Task: estimate the transition-state theory on HSE06-D3(BJ)//r2SCAN+rVV10 result for the reaction NH2* + AcOH → OAc* + NH3 (AcOH = acetic acid) on amorphous Si3N4 with 4.3 NH2 and 4.3 NH per nm² (1.16 nm² cell, gas at 10 Pa) (remark: r2SCAN+rVV10 missed its lab check on sticking probabilities; an unconfirmed saddle; its edge-sharing tetrahedra may be unusually reactive; one patch of a glass that a learned potential made; the slab has a lower form; with estimated vibrations).
Answer: Arrhenius activation energy of the reaction from the adsorbed state (250 °C) 0.89 eV, log10 of the rate constant of the reaction from the adsorbed state in s⁻¹ (250 °C) 4.7, log10 of the reverse rate constant in s⁻¹ (250 °C) 4.8 and log10 of the reaction probability per collision (250 °C) -4.1

Q: What does transition-state theory on optB88-vdW//r2SCAN+rVV10 give for the reaction Mo(PhEt)2 → C16H19Mo* + H* (by C-H scission; Mo(PhEt)2 = bis(ethylbenzene)molybdenum) at a full inhibitor layer of butanethiol (bound by BuSH → C4H9* + S* + ½ H2; 2.7 per nm²) on clean W(110) (1.48 nm² slab cell, gas phase at 10 Pa) (remark: not checked against measurements; an unconfirmed saddle; the inhibitors move aside, over an unknown barrier; with estimated vibrations)?
A: The Arrhenius activation energy of the reaction from the adsorbed state (250 °C) is 0.98 eV, the log10 of the rate constant of the reaction from the adsorbed state in s⁻¹ (250 °C) is 2.2 and the log10 of the reverse rate constant in s⁻¹ (250 °C) is 5.2.

Task: estimate the transition-state theory on ωB97M-V//r2SCAN+rVV10 result for the reaction Mo(NtBu)2(NMe2)* + H2 → MoH(NtBu)2* + HNMe2 on AlN(0001), with NH2 on three in four of the top Al atoms and NH3 on the rest, carrying the product of N-H* + Mo(NtBu)2(NMe2)2 → N-Mo(NtBu)2(NMe2)* + HNMe2 (1.00 nm² slab cell, gas phase at 10 Pa) (remark: not checked against measurements; the adsorbed and transition states count from slightly different forms of the surface; the polar slab has an unscreened field; the precursor's own reaction is doubtful; the reference surface relaxed to a lower form).
Answer: Arrhenius activation energy of the reaction from the adsorbed state (250 °C) 1.88 eV and log10 of the rate constant of the reaction from the adsorbed state in s⁻¹ (250 °C) -8.8

Task: estimate the transition-state theory on optB88-vdW//r2SCAN+rVV10 result for the reaction [C5H7O2]* + Mo(C6H6)2 → [C5H7O2]Mo(C6H6)* + C6H6 at a full inhibitor layer of acetylacetone (enol) (bound by Hacac + OH* → C5H7O2* + H2O; 3.6 per nm²), less one molecule per cell, on a-Al2O3 (7.2 OH/nm²) (1.11 nm² slab cell, gas phase at 10 Pa) (remark: not checked against measurements; a lower path may exist; an unconfirmed saddle; one patch of a glass that a learned potential made; the slab has a lower form; with estimated vibrations).
Answer: Arrhenius activation energy of the reaction from the adsorbed state (250 °C) 2.11 eV, log10 of the rate constant of the reaction from the adsorbed state in s⁻¹ (250 °C) -6.9 and log10 of the reverse rate constant in s⁻¹ (250 °C) 0.8

Task: estimate the transition-state theory on HSE06-D3(BJ)//r2SCAN+rVV10 result for the reaction C4H9S* + H2O → BuSH + OH* at a full inhibitor layer of butanethiol (bound by BuSH + OH* → C4H9S* + H2O; 4.1 per nm²) on amorphous WO3 with 4.1 × 10¹⁴ OH/cm² (model of W native oxide) (1.46 nm² slab cell, gas phase at 10 Pa) (remark: r2SCAN+rVV10 missed its lab check on layers' densities and losses; an approximate top, which may be no true saddle; one patch of a glass that a learned potential made; with estimated vibrations).
Answer: Arrhenius activation energy of the reaction from the adsorbed state (250 °C) 1.44 eV, log10 of the rate constant of the reaction from the adsorbed state in s⁻¹ (250 °C) -0.3, log10 of the reverse rate constant in s⁻¹ (250 °C) -0.5 and log10 of the reaction probability per collision (250 °C) -12.2

Task: estimate the transition-state theory on r2SCAN+rVV10 result for the reaction [CHO2]* + Mo(CO)6 → [CHO2]Mo(CO)5* + CO at a full inhibitor layer of HCOOH (bound by HCOOH → CHO2* + ½ H2; 7.2 per nm²), less one molecule per cell, on clean Mo(110) (1.54 nm² slab cell, gas phase at 10 Pa) (remark: not checked against measurements; with estimated vibrations).
Answer: Arrhenius activation energy of the reaction from the adsorbed state (250 °C) 1.66 eV, log10 of the prefactor of the reaction from the adsorbed state in s⁻¹ (250 °C) 13.1, log10 of the rate constant of the reaction from the adsorbed state in s⁻¹ (250 °C) -2.9, log10 of the reverse rate constant in s⁻¹ (250 °C) -1.3, Arrhenius activation energy of desorption of the gaseous product (250 °C) 1.65 eV and log10 of the prefactor of desorption of the gaseous product in s⁻¹ (250 °C) 17.6

Q: What does transition-state theory on optB88-vdW//r2SCAN+rVV10 give for the reaction Ru(EtCp)(NC4H4) → C11H12NRu* + H* (by C-H scission; Ru(EtCp)(NC4H4) = (ethylcyclopentadienyl)(pyrrolyl)ruthenium) on clean Co(0001) (0.84 nm² slab cell, gas phase at 10 Pa) (remark: r2SCAN+rVV10 missed its lab check on sticking probabilities; a higher saddle may lie on the way; crowded by its periodic images; the adsorbed molecule has a nearly broken bond; with estimated vibrations)?
A: The Arrhenius activation energy of the reaction from the adsorbed state (250 °C) is 1.36 eV and the log10 of the rate constant of the reaction from the adsorbed state in s⁻¹ (250 °C) is 0.7.

Task: estimate the transition-state theory on rev-vdW-DF2//r2SCAN+rVV10 result for the reaction [C4H10O3P]* + Mo(cht)(CO)3 → [C4H10O3P]Mo(cht)(CO)2* + CO (Mo(cht)(CO)3 = tricarbonyl(cycloheptatriene)molybdenum) at a full inhibitor layer of butylphosphonic acid (bound by BuPO3H2 + OH* → PC4H10O3* + H2O; 3.4 per nm²) on a-SiO2 (4.1 OH/nm²) (1.45 nm² slab cell, gas phase at 10 Pa) (remark: not checked against measurements; a spectator ligand has slipped on or left its metal; an unconfirmed saddle; one patch of a glass that a learned potential made; the slab has a lower form; with estimated vibrations).
Answer: Arrhenius activation energy of the reaction from the adsorbed state (250 °C) 1.81 eV, log10 of the rate constant of the reaction from the adsorbed state in s⁻¹ (250 °C) -4.8, log10 of the reverse rate constant in s⁻¹ (250 °C) 8.8 and log10 of the reaction probability per collision (250 °C) -18.7

Task: estimate the transition-state theory on r2SCAN+rVV10 result for the reaction [C4H10O3Si]H* + MoO2Cl2 → [C4H10O3Si]MoOCl2(OH)* at a full inhibitor layer of butyltrihydroxysilane (bound by Si(nBu)(OH)3 → SiC4H11O3* + ½ H2; 5.6 per nm²), less one molecule per cell, on clean TiN (100) facet (1.78 nm² slab cell, gas phase at 10 Pa) (remark: not checked against measurements; from a constrained structure, not a true saddle; the rate leaves out the wait in a deeper state, so may be far too fast; the top may be a constrained point on the way into the layer; with estimated vibrations).
Answer: Arrhenius activation energy of the reaction from the adsorbed state (400 °C) 0.73 eV, log10 of the prefactor of the reaction from the adsorbed state in s⁻¹ (400 °C) 14.8, log10 of the rate constant of the reaction from the adsorbed state in s⁻¹ (400 °C) 9.3, log10 of the reverse rate constant in s⁻¹ (400 °C) 2.2 and log10 of the forward rate per site in s⁻¹, ignoring the reverse reaction (400 °C) 2.7

Task: estimate the transition-state theory on rev-vdW-DF2//r2SCAN+rVV10 result for the reaction O-H* + Ru(chd)(CO)3 → O-Ru(CO)3(chd·H)* (Ru(chd)(CO)3 = tricarbonyl(1,3-cyclohexadiene)ruthenium) on a-Ta2O5 (4.7 OH/nm²) (1.27 nm² slab cell, gas phase at 10 Pa) (remark: this method missed its lab check on sticking probabilities; one patch of a glass that a learned potential made; the slab has a lower form; with estimated vibrations).
Answer: Arrhenius activation energy of the reaction from the adsorbed state (250 °C) 1.38 eV, log10 of the rate constant of the reaction from the adsorbed state in s⁻¹ (250 °C) -1.8 and log10 of the forward rate per site in s⁻¹, ignoring the reverse reaction (250 °C) -7.9

Task: estimate the transition-state theory on rev-vdW-DF2//r2SCAN+rVV10 result for the reaction HfCl4 → HfCl3* + Cl* at a full inhibitor layer of 3-hexyne (bound by hexyne → C6H9* + ½ H2; 2.7 per nm²) on clean Cu(111) (1.48 nm² slab cell, gas phase at 10 Pa) (remark: not checked against measurements; the inhibitors move aside, over an unknown barrier; with estimated vibrations).
Answer: Arrhenius activation energy of the reaction from the adsorbed state (250 °C) 0.46 eV, log10 of the rate constant of the reaction from the adsorbed state in s⁻¹ (250 °C) 8.7, log10 of the reverse rate constant in s⁻¹ (250 °C) 11.2 and log10 of the forward rate per site in s⁻¹, ignoring the reverse reaction (250 °C) 1.6

Task: estimate the transition-state theory on optB88-vdW//r2SCAN+rVV10 result for the reaction [C5H6O2]H* + MoCl5 → [C5H6O2]MoCl4* + HCl at a full inhibitor layer of acetylacetone (enol) (bound by Hacac → C5H7O2* + ½ H2; 2.4 per nm²) on clean Pt(111) (1.67 nm² slab cell, gas phase at 10 Pa) (remark: not checked against measurements; with estimated vibrations).
Answer: Arrhenius activation energy of the reaction from the adsorbed state (400 °C) 0.80 eV, log10 of the rate constant of the reaction from the adsorbed state in s⁻¹ (400 °C) 7.3, log10 of the reverse rate constant in s⁻¹ (400 °C) 9.6, Arrhenius activation energy of desorption of the gaseous product (400 °C) 0.38 eV, log10 of the rate constant of desorption of the gaseous product in s⁻¹ (400 °C) 12.7 and log10 of the reaction probability per collision (400 °C) -4.7

Task: estimate the transition-state theory on optB88-vdW//r2SCAN+rVV10 result for the reaction [CH3S]* + Ru(tmm)(CO)3 → [CH3S]Ru(tmm)(CO)2* + CO (Ru(tmm)(CO)3 = tricarbonyl(trimethylenemethane)ruthenium) at a full inhibitor layer of methanethiol (bound by MeSH → CH3S* + ½ H2; 6.3 per nm²) on clean Ru(0001) (1.57 nm² slab cell, gas phase at 10 Pa) (remark: not checked against measurements; an unconfirmed saddle; with estimated vibrations).
Answer: Arrhenius activation energy of the reaction from the adsorbed state (250 °C) 1.77 eV, log10 of the rate constant of the reaction from the adsorbed state in s⁻¹ (250 °C) -4.6, log10 of the reverse rate constant in s⁻¹ (250 °C) 11.4 and log10 of the reaction probability per collision (250 °C) -19.4

Q: What does transition-state theory on rev-vdW-DF2//r2SCAN+rVV10 give for the reaction Hf(NEtMe)4 → HfC12H32N4(H)* (in which the surface's O-H bond parts, with what it took from the surface in brackets; Hf(NEtMe)4 = tetrakis(ethylmethylamido)hafnium) at a full inhibitor layer of butylphosphonic acid (bound by BuPO3H2 + OH* → PC4H10O3* + H2O; 3.3 per nm²), less one molecule per cell, on a-HfO2 (6.7 OH/nm²) (1.19 nm² slab cell, gas phase at 10 Pa) (remark: not checked against measurements; from a constrained structure, not a true saddle; one patch of a glass that a learned potential made; with estimated vibrations)?
A: The Arrhenius activation energy of the reaction from the adsorbed state (250 °C) is 0.05 eV, the log10 of the rate constant of the reaction from the adsorbed state in s⁻¹ (250 °C) is 8.9, the log10 of the reverse rate constant in s⁻¹ (250 °C) is 7.9 and the log10 of the forward rate per site in s⁻¹, ignoring the reverse reaction (250 °C) is 3.5.

Task: estimate the transition-state theory on ωB97M-V//r2SCAN+rVV10 result for the reaction O-H* + HfCpCl3 → O-HfCl3* + CpH (HfCpCl3 = trichloro(cyclopentadienyl)hafnium) on hydroxylated monoclinic ZrO2(-111) with 4.5 bridging OH nm⁻² (1.33 nm² slab cell, gas phase at 10 Pa) (remark: r2SCAN+rVV10 missed its lab check on sticking probabilities; a higher saddle may lie on the way; includes a rearrangement of the surface).
Answer: Arrhenius activation energy of the reaction from the adsorbed state (250 °C) 1.26 eV and log10 of the rate constant of the reaction from the adsorbed state in s⁻¹ (250 °C) 1.4

Task: estimate the transition-state theory on r2SCAN+rVV10 result for the reaction [C4H9O3P]H* + MoCl5 → [C4H9O3P]MoCl4* + HCl at a full inhibitor layer of butylphosphonic acid (bound by BuPO3H2 + H* → PC4H10O3* + H2; 5.1 per nm²), less one molecule per cell, on Si(100)-(2×1) with two H per dimer, one on each dimer atom (1.18 nm² slab cell, gas phase at 10 Pa) (remark: not checked against measurements; from a constrained structure, not a true saddle; the true top may be higher; with estimated vibrations).
Answer: Arrhenius activation energy of the reaction from the adsorbed state (400 °C) 0.68 eV, log10 of the prefactor of the reaction from the adsorbed state in s⁻¹ (400 °C) 12.7, log10 of the rate constant of the reaction from the adsorbed state in s⁻¹ (400 °C) 7.7 and log10 of the reaction probability per collision (400 °C) -4.9

Q: What does transition-state theory on HSE06-D3(BJ)//r2SCAN+rVV10 give for the reaction Ru(EtCp)2 → C14H17Ru* + H* (by C-H scission; Ru(EtCp)2 = bis(ethylcyclopentadienyl)ruthenium) at a full inhibitor layer of aniline (bound by aniline + OH* → C6H6N* + H2O; 3.6 per nm²) on wurtzite CoO(0001) with 5.7 bridging OH per nm² (a model of cobalt's native oxide) (1.40 nm² cell, gas at 10 Pa) (remark: not checked against measurements; an unconfirmed saddle; with estimated vibrations)?
A: The Arrhenius activation energy of the reaction from the adsorbed state (250 °C) is 1.72 eV, the log10 of the rate constant of the reaction from the adsorbed state in s⁻¹ (250 °C) is -3.4 and the log10 of the forward rate per site in s⁻¹, ignoring the reverse reaction (250 °C) is -10.3.

Task: estimate the transition-state theory on rev-vdW-DF2//r2SCAN+rVV10 result for the reaction O-H* + Hf(NO3)4 → O-Hf(NO3)3* + HNO3 on OH-covered Cu2O(100) (5.6 bridging OH per nm²), a model for native Cu oxide (1.43 nm² slab cell, gas phase at 10 Pa) (remark: this method missed its lab check on sticking probabilities).
Answer: Arrhenius activation energy of the reaction from the adsorbed state (250 °C) 0.38 eV, log10 of the rate constant of the reaction from the adsorbed state in s⁻¹ (250 °C) 9.6, log10 of the reverse rate constant in s⁻¹ (250 °C) 12.5 and log10 of the reaction probability per collision (250 °C) 0.0

Q: What does transition-state theory on rev-vdW-DF2//r2SCAN+rVV10 give for the reaction AsH3 → AsH2* + H* on bare Ge(100), with buckled dimers (p(2×2)) (1.28 nm² cell, gas at 10 Pa) (remark: this method missed its lab check on sticking probabilities; a lower path may exist)?
A: The Arrhenius activation energy of the reaction from the adsorbed state (250 °C) is 0.34 eV, the log10 of the rate constant of the reaction from the adsorbed state in s⁻¹ (250 °C) is 9.0, the log10 of the reverse rate constant in s⁻¹ (250 °C) is 3.2 and the log10 of the forward rate per site in s⁻¹, ignoring the reverse reaction (250 °C) is 3.0.